At the r²SCAN+rVV10 level, Nb adatom on a free-standing 1T-PtSe2 monolayer containing a single top-layer Se vacancy (at the transition state for passing through) shows a sheet distortion energy (E_dist) of 1.08 eV.
According to r²SCAN+rVV10, single Bi atom on freestanding pristine monolayer WS2 in the 1H phase (at the transition state for passing through) has a sheet distortion energy (E_dist) of 9.89 eV.
At the r²SCAN+rVV10 level, Au adatom on a free-standing GaSe monolayer containing a single top-layer Se vacancy (at the transition state for passing through) (remark: the highest hop lies on one face, not in the crossing) shows a sheet distortion energy (E_dist) of 0.96 eV.
At the r²SCAN+rVV10 level, single Sn atom on a pristine 2D GaSe sheet, one monolayer thick and freestanding (at the transition state for passing through) shows a sheet distortion energy (E_dist) of 3.52 eV.